oxygen vacancy near the interface of (0001)-oriented GaN with HfO2, 0.8 Å into the amorphous HfO2 from interface 1, the Ga face, (0001), of GaN against HfO2, total charge +1, reaction: H in the O vacancy → the vacancy + H on a nearby anion; r2SCAN meta-GGA (remark: one path at one site in one model; not checked against measurements); forward activation energy 1.97 eV
missing O atom near the interface of amorphous La2O3 with amorphous HfO2, 1.3 Å into the amorphous HfO2 from interface 1, total charge +1, reaction: H in the O vacancy → the vacancy + H on a nearby anion; HISS (remark: one path at one site in one model; not checked against measurements); forward activation energy 2.76 eV
an As dangling bond (backed by one As, one Ga and one In) near the interface of Al2O3 on As-terminated In0.5Ga0.5As(001), 1.4 Å into the In0.5Ga0.5As from interface 2, the lower As-terminated (001) face of In0.5Ga0.5As against Al2O3, total charge 0, reaction: among the atoms of As• + H2S, a step that forms As-S; RPBE (remark: one path at one site in one model; a more direct path may be much lower; the start was held apart, and is no minimum; a doubtful saddle; no saddle lies above both ends; not checked against measurements); forward activation energy 0.00 eV
vacant O site near the interface of Al-doped HfO2/SiO2 on Si(001), 2.3 Å into the amorphous SiO2 from interface 2, the first interface of SiO2 with HfO2, total charge 0, reaction: Si-Si + H2 → Si-H + H-Si; RPBE (remark: one path at one site in one model; not checked against measurements); forward activation energy 1.84 eV; activation energy for the reverse reaction, Ea,r 2.43 eV; energy of reaction (final minus initial state) -0.59 eV
model 2 of the SiO2/Si(001) interface, Si dangling bond (backed by three Si, a model of the Pb1 centre) near the interface, 1.1 Å into the Si from interface 2, total charge 0, reaction: Si• + H2O → Si-OH + H; RPBE (remark: one path at one site in one model; the released atom ends up bonded, not free; not checked against measurements); forward activation energy 0.67 eV; activation energy for the reverse reaction, Ea,r 0.56 eV; energy of reaction (final minus initial state) 0.10 eV
N dangling bond (backed by three Ga) near the interface of Al2O3 on GaN(0001), 1.0 Å into the GaN from interface 2, the N face, (000-1), of GaN against Al2O3, total charge 0, reaction: N-H + H′2 → N-H′ + HH′; r2SCAN+rVV10 (remark: one path at one site in one model; not checked against measurements); forward activation energy 3.09 eV; activation energy for the reverse reaction, Ea,r 3.09 eV; energy of reaction (final minus initial state) 0.00 eV
SiO2 on Si0.75Ge0.25(110) with the in-plane lattice parameter of the Si0.75Ge0.25 fixed to that of Si, Si dangling bond (backed by three Si, a centre of the Pb family) near the interface, 0.9 Å into the Si0.75Ge0.25 from interface 1, total charge 0, reaction: Si-H + HF → Si-F + H2; HISS (remark: one path at one site in one model; not checked against measurements); forward activation energy 1.83 eV; activation energy for the reverse reaction, Ea,r 2.43 eV; energy of reaction (final minus initial state) -0.60 eV
an O vacancy near the interface of amorphous SiO2 on β-Ga2O3(-201), 5.1 Å into the amorphous SiO2 from interface 1, total charge 0, reaction: Si-Si + HF → Si-F + H-Si; HISS (remark: one path at one site in one model; an end point may not be fully relaxed; not checked against measurements); forward activation energy 1.58 eV; activation energy for the reverse reaction, Ea,r 3.30 eV; energy of reaction (final minus initial state) -1.72 eV
C dangling bond backed by three Si near the nitrided SiO2/4H-SiC interface on the polar faces, 0.9 Å into the 4H-SiC from interface 2, the C face, (000-1), of 4H-SiC against nitrided SiO2, total charge 0, reaction: C-H + H′2 → C-H′ + HH′; HISS (remark: one path at one site in one model; the same calculation in HSE06 missed its lab check); forward activation energy 2.75 eV; activation energy for the reverse reaction, Ea,r 2.75 eV; energy of reaction (final minus initial state) 0.00 eV
an O vacancy near the interface of HfO2/SiO2 on Si0.5Ge0.5(001) strained to Si, 0.3 Å into the Si0.5Ge0.5 from interface 1, the upper (001) face of Si0.5Ge0.5 against SiO2, total charge 0, reaction: Si-Si + HF → Si-F + H-Si; HSE06 hybrid DFT (remark: one path at one site in one model; an end point may not be fully relaxed; more than one step, with one saddle converged; not checked against measurements); forward activation energy 1.14 eV; activation energy for the reverse reaction, Ea,r 1.82 eV
vacant O site near the junction of HfO2 with the (001) surface of Ge, 0.4 Å into the amorphous HfO2 from interface 1, the upper (001) face of Ge against HfO2, total charge +2, reaction: H in the O vacancy + H on a nearby anion → the vacancy + H2; HSE06 hybrid DFT (remark: one path at one site in one model; not checked against measurements); forward activation energy 1.63 eV
an O vacancy near the interface of Al2O3 on Al0.25Ga0.75N(0001), 1.1 Å into the amorphous Al2O3 from interface 1, the Ga face, (0001), of Al0.25Ga0.75N against Al2O3, total charge 0, reaction: the O vacancy + H2 → 2 H on its cations; HSE06 hybrid DFT (remark: one path at one site in one model; not checked against measurements); forward activation energy 0.20 eV; activation energy for the reverse reaction, Ea,r 2.18 eV; energy of reaction (final minus initial state) -1.98 eV